Calculated properties

formula, case, theory, remark, result
CH3CH2C(O)CHCHCHCH adsorbed on the Rh(111) surface, -, rev-vdW-DF2, -, "net Bader charge of the adsorbate -0.60 e; work-function difference between the surface with and without the adsorbate, one adsorbate per 1.01 nm² -1.01 eV; harmonic ν_max of the adsorbate 3027 cm^-1"
H2S adsorbed on bare 4H-SiC(11-20), "coverage 0.93 per nm², intact", r²SCAN+rVV10, "at best metastable, as a reacted form is lower in r2SCAN+rVV10", net Bader charge of the adsorbate 0.00 e; adsorption-induced vacuum level shift -0.84 eV